First-principles data

Compound  Space group  System  Method  Remark  Result
orthorhombic NbWMo2 intermetallic  No. 71  (100) face, 9.5 Å film  r²SCAN+SOC  -  surface energy 3.66 J/m²
tetragonal Nb3Rh intermetallic  No. 123  substitutional W impurity at the Nb site (next to 8 Nb), 1 in 24  PBEsol  -  density of states within about 0.4 eV of the Fermi level 0.888 states/eV per atom
NbRh3  Pm-3m  (311) surface, 4.6 Å film  r2SCAN  -  work function 4.37 eV
HgRhF6  R-3  neutral Hg interstitial, 32-atom cell  r2SCAN  -  largest shift of a host atom 0.774 Å
tetragonal HfTiGe (hafnium titanium germanide)  No. 129  neutral vacancy on the Ge sublattice, 24-atom cell, from the pure elements  HSE06  doubtful: it includes the strain energy of another functional's geometry  formation energy 4.34 eV
tetragonal TiPd2 intermetallic  No. 139  substitutional Sb impurity at the Pd site, 1 in 18  r²SCAN+SOC  -  substitution energy -0.29 eV
tetragonal ZrNbGa intermetallic  No. 129  (100) face, 7.6 Å film  r2SCAN  -  surface energy 2.20 J/m²
D024 TiPt3  -  substitutional Bi impurity at the Ti site (site 2 of 2), 1 in 12  HSE06  -  substitution energy 3.80 eV
monoclinic Fe2Pt2Pd5 intermetallic  No. 12  (001) face, 7.8 Å film  r2SCAN  -  net magnetic moment 1.05 μB per atom
monoclinic InAl2As3 (indium aluminum arsenide)  No. 9  -  SOGGA  -  mean electron effective mass 0.07 electron masses
trigonal Ta4Mn6NiAu intermetallic  No. 164  -  HSE06  -  calculated band gap 0.00 eV
Ca2Nb2O7  Fd-3m  Fe substituting for Nb, 1 in 8  HSE06  -  substitution energy 7.56 eV